First-principles data

Task: estimate the LDA result for Al5InAs6 (space group No. 157) (remark: doubtful: it includes the strain energy of another functional's geometry).
Answer: energy of mixing from InAs and AlAs in the P63mc structure 1.016 meV/atom